{"formula": "FeNiPd", "sg": "I4mm, no. 107", "xc": "r²SCAN", "G-modulus [GPa]": 66.8, "modulus of elasticity [GPa]": 179, "Poisson ratio": 0.34, "density [g/cm³]": 9.70, "B [GPa]": 188, "A^U": 1.0}
{"formula": "InGeTe3", "sg": "R-3", "xc": "r2SCAN+rVV10", "G-modulus [GPa]": 15.1, "modulus of elasticity [GPa]": 38.2, "Poisson ratio": 0.26, "density [g/cm³]": 5.95, "B [GPa]": 22.8, "A^U": 2.3}
{"formula": "LaMnN2", "sg": "P1, no. 1", "xc": "r²SCAN", "G-modulus [GPa]": 60.7, "modulus of elasticity [GPa]": 157, "Poisson ratio": 0.29, "density [g/cm³]": 6.19, "B [GPa]": 125, "A^U": 0.09}
{"formula": "Ce2Ni5B4", "sg": "C2/m", "xc": "r²SCAN", "G-modulus [GPa]": 68.2, "modulus of elasticity [GPa]": 177, "Poisson ratio": 0.30, "density [g/cm³]": 7.64, "B [GPa]": 142, "A^U": 0.99}
{"formula": "Co2LaSi4Y", "sg": "Amm2, no. 38", "xc": "r²SCAN", "G-modulus [GPa]": 64.0, "modulus of elasticity [GPa]": 163, "Poisson ratio": 0.27, "density [g/cm³]": 5.59, "B [GPa]": 119, "A^U": 0.21}
{"formula": "CInNb2", "sg": "R3m, no. 160", "xc": "r²SCAN", "G-modulus [GPa]": 107, "modulus of elasticity [GPa]": 265, "Poisson ratio": 0.24, "density [g/cm³]": 8.23, "B [GPa]": 169, "A^U": 0.12, "experiment": "CInNb2 (P63/mmc): density 8.29 g/cm³ (X-ray diffraction)"}
{"formula": "RuSi3Y3", "sg": "C2/m, no. 12", "xc": "r²SCAN", "G-modulus [GPa]": 69.3, "modulus of elasticity [GPa]": 170, "Poisson ratio": 0.22, "density [g/cm³]": 5.28, "B [GPa]": 102, "A^U": 0.14}
{"formula": "C2NbTa2", "sg": "C2/c, no. 15", "xc": "r²SCAN", "G-modulus [GPa]": 142, "modulus of elasticity [GPa]": 359, "Poisson ratio": 0.27, "density [g/cm³]": 12.3, "B [GPa]": 255, "A^U": 0.26}
{"formula": "OSnTi3", "sg": "Cmcm, no. 63", "xc": "r²SCAN", "G-modulus [GPa]": 48.2, "modulus of elasticity [GPa]": 130, "Poisson ratio": 0.35, "density [g/cm³]": 6.24, "B [GPa]": 144, "A^U": 1.3}
{"formula": "FeMn3", "sg": "Pmm2, no. 25", "xc": "r²SCAN", "G-modulus [GPa]": 50.9, "modulus of elasticity [GPa]": 129, "Poisson ratio": 0.26, "density [g/cm³]": 6.61, "B [GPa]": 89.4, "A^U": 1.6}
{"formula": "CrFeMnO4", "sg": "P4122, no. 91", "xc": "r2SCAN+U", "G-modulus [GPa]": 63.1, "modulus of elasticity [GPa]": 170, "Poisson ratio": 0.34, "density [g/cm³]": 4.91, "B [GPa]": 180, "A^U": 0.49}
{"formula": "Al9Ba2Sr3", "sg": "R-3m, no. 166", "xc": "r²SCAN", "G-modulus [GPa]": 31.6, "modulus of elasticity [GPa]": 75.9, "Poisson ratio": 0.20, "density [g/cm³]": 3.51, "B [GPa]": 42.5, "A^U": 0.28}
{"formula": "Al2InMgSr", "sg": "Imm2, no. 44", "xc": "r²SCAN", "G-modulus [GPa]": 37.4, "modulus of elasticity [GPa]": 89.3, "Poisson ratio": 0.19, "density [g/cm³]": 3.75, "B [GPa]": 48.6, "A^U": 0.11}
{"formula": "CaLaZn2", "sg": "Fm-3m, no. 225", "xc": "r²SCAN", "G-modulus [GPa]": 26.9, "modulus of elasticity [GPa]": 67.3, "Poisson ratio": 0.25, "density [g/cm³]": 5.06, "B [GPa]": 44.8, "A^U": 0.25}
{"formula": "ScNb2B6", "sg": "P6/mmm", "xc": "r²SCAN", "G-modulus [GPa]": 236, "modulus of elasticity [GPa]": 546, "Poisson ratio": 0.16, "density [g/cm³]": 5.83, "B [GPa]": 263, "A^U": 0.18}
{"formula": "U2SiO8·2H2O", "sg": "Fddd, no. 70", "xc": "r²SCAN", "G-modulus [GPa]": 29.9, "modulus of elasticity [GPa]": 77.1, "Poisson ratio": 0.29, "density [g/cm³]": 5.13, "B [GPa]": 59.6, "A^U": 0.56, "experiment": "density 5.088 g/cm³ (soddyite, from X-ray cell)"}